Formula; Symmetry; Case; Theory; Remark; Result
VW2CN2; P-6m2; -; PBEsol; -; cell volume per atom 9.6 A^3/atom
tetragonal Sr2Pd3AgBi4; P-4m2, #115; neutral Pd antisite on the Bi site (site 3 of 3), relative to the pure elements, supercell of 30 atoms; r2SCAN+D3(BJ)-ATM+SOC; doubtful: it includes the strain energy of another functional's geometry; formation enthalpy 1.47 eV